First-principles data

With transition-state theory on r2SCAN+rVV10 (no better than guessing on published processes), we obtain for the initial uptake of MoO2Cl2 after the inhibitor butylphosphonic acid (100 Pa; a layer with a one-molecule gap in each cell wherever it stays) on pristine Mo(110) against hydroxylated m-ZrO<sub>2</sub>(-111) carrying 4.5 μ-OH per nm² (precursor pressure at the surface 10 Pa) (remark: this method missed its lab check on sticking probabilities; first steps on ideal surfaces, not a film's selectivity; this approach missed its lab check on selectivity; uptake on ZrO2 is rough) a log10(R_Mo(110)/R_ZrO<sub>2</sub>) for uptake at 250 °C of 0.3.